a learned potential, harmonic, on a structure that the potential relaxed and DFT didn't run on LaTc4Si2 (Cmmm, orthorhombic) finished: lowest optical phonon at Γ (negative if imaginary) by a learned potential = 124 cm⁻¹, highest phonon at Γ without the LO shift by a learned potential = 348 cm⁻¹, lowest phonon among the waves that double the cell (negative if imaginary) by a learned potential = 74 cm⁻¹, most imaginary phonon (negative, or 0 if there is none) by a learned potential = 0 cm⁻¹, top of the phonon spectrum by a learned potential = 375 cm⁻¹, mean phonon frequency by a learned potential = 220 cm⁻¹
PET-MAD, harmonic (on a structure that the potential relaxed and DFT didn't) run on Bi2ICl (Cm, monoclinic) finished: lowest optical phonon at Γ (negative if imaginary) by a learned potential = 21 cm⁻¹, highest phonon at Γ without the LO shift by a learned potential = 198 cm⁻¹, lowest phonon among the waves that double the cell (negative if imaginary) by a learned potential = -24 cm⁻¹, most imaginary phonon (negative, or 0 if there is none) by a learned potential = -24 cm⁻¹, top of the phonon spectrum by a learned potential = 198 cm⁻¹
PET-MAD, harmonic, on a structure that the potential relaxed and DFT didn't run on Th6Pd5Au3 (R3) finished: lowest optical phonon at Γ (negative if imaginary) by a learned potential = 25 cm⁻¹, highest phonon at Γ without the LO shift by a learned potential = 140 cm⁻¹, lowest phonon among the waves that double the cell (negative if imaginary) by a learned potential = 17 cm⁻¹, most imaginary phonon (negative, or 0 if there is none) by a learned potential = 0 cm⁻¹, top of the phonon spectrum by a learned potential = 140 cm⁻¹, mean phonon frequency by a learned potential = 80 cm⁻¹
a learned potential, harmonic, on a structure that the potential relaxed and DFT didn't run on WMoO6 (Pc) finished: lowest optical phonon at Γ (negative if imaginary) by a learned potential = 70 cm⁻¹, highest phonon at Γ without the LO shift by a learned potential = 1056 cm⁻¹, lowest phonon among the waves that double the cell (negative if imaginary) by a learned potential = 47 cm⁻¹, most imaginary phonon (negative, or 0 if there is none) by a learned potential = 0 cm⁻¹, top of the phonon spectrum by a learned potential = 1057 cm⁻¹, mean phonon frequency by a learned potential = 414 cm⁻¹